- film of cubic ScSe(100) on antifluorite Na2O(111): r²SCAN+rVV10 (remark: this method failed a lab check: work of separation) separation work 0.588 J m-2
- cubic CaSe(100) contacted by TaN(10-10) [P-62m], lattice match 2: r²SCAN+rVV10 with HSE06 band edges (remark: this method failed a lab check: a barrier's change between two metals on one substrate) n-SBH 0.786 eV, p-SBH 2.06 eV
- Hf2BSb (space group P63/mmc), (10-12) surface: r2SCAN γ_surf 1.73 J m-2
- cubic CdTe(110)/orthorhombic InI(010) interface, lattice match 2: r²SCAN+rVV10 with HSE06 band edges valence band discontinuity ΔEv (positive if higher in CdTe) -0.552 eV, conduction band discontinuity ΔEc (positive if higher in CdTe) -0.677 eV
- Ir/BeTe(110) interface: r2SCAN interfacial energy 1.33 J m-2
- film of rhombohedral Ti8C5(0001) on trigonal MgO2H2(0001): r²SCAN+rVV10 (remark: this method failed a lab check: work of separation) separation work 2.66 J m-2
- rock-salt KF(100)/fergusonite GdNbO4(110) interface: r²SCAN+rVV10 with HSE06 band edges (remark: 4f levels left out) valence band discontinuity ΔEv (positive if higher in KF) -2.64 eV, conduction band discontinuity ΔEc (positive if higher in KF) 0.576 eV
- 1L MoSSe (S side down) on a Mg(0001) electrode: r²SCAN+rVV10 with HSE06 band edges (remark: this method failed a lab check: a barrier's change between two contacts, against spectra) n-SBH 0.275 eV, p-SBH 1.67 eV
- tetragonal AgAlS2(101)/rhombohedral BaTiO3(11-20) interface: r²SCAN+rVV10 with HSE06 band edges valence band discontinuity ΔEv (positive if higher in AgAlS2) 1.17 eV, conduction band discontinuity ΔEc (positive if higher in AgAlS2) 0.697 eV
- Pm-3n V3Sn(100) on P4/nmm LiOH(001): r²SCAN+rVV10 (remark: this method failed a lab check: work of separation) separation work 0.801 J m-2
- 4H SiC(11-20) on Pna21 ZnSiN2(010): r²SCAN+rVV10 separation work 4.67 J m-2, minimum distance across the interface d_min 1.77 Å, interfacial dipole 0.847 eV
- Ni(001) on Sr-terminated SrHfO3(101): r²SCAN+rVV10 with HSE06 band edges n-SBH 2.58 eV
- film of rock-salt LiF(100) on tetragonal GeO2(100): r²SCAN+rVV10 separation work 0.871 J m-2, minimum distance across the interface d_min 1.87 Å, interfacial dipole -2.74 eV
- RuAl(110) on Sr-terminated SrZrO3(010): r²SCAN+rVV10 (remark: this method failed a lab check: a work of adhesion's change between two substrates) ideal work of separation (W_sep) 0.990 J m-2, work of adhesion Wad (at most 2γ_metal) 0.985 J m-2, contact angle 129 degrees
- FeB-type hafnium monosilicide: r2SCAN B0 159 GPa
- InGaAs (In fraction 0.9375)/InAlAs (In fraction 0.5625) on GaSb(001): HSE06+SOC conduction band discontinuity ΔEc (positive if higher in In0.5625Al0.4375As) 0.548 eV, valence band discontinuity ΔEv (positive if higher in In0.9375Ga0.0625As) 0.0982 eV, theoretical energy gap of In0.9375Ga0.0625As 0.241 eV, theoretical energy gap of In0.5625Al0.4375As 0.887 eV